LAK ΔSCF on r²SCAN geometries predicts that an O atom (neighbours Zn at 1.86 Å (which has 3 O), Ga at 1.92 Å (4 O), Zn at 2.14 Å (5 O), In at 2.27 Å (5 O); 3.47 Å from the defect) at an O vacancy (charge +2; the missing O was bonded to 1 In and 2 Zn; nearest metals Zn at 2.6 Å, Zn at 2.7 Å, In at 3.1 Å, Zn at 3.5 Å and Ga at 3.6 Å) in amorphous InGaZnO4 (cooled at 270 K/ps) (remark: not checked against measurements; a learned potential made the glass; includes a lasting rearrangement of the glass; without the cell's charged background, about 0.2 eV higher per unit of positive charge) has a core-level O 1s binding-energy shift (relative to its element's mean in the defect-free film) of 1.01 eV.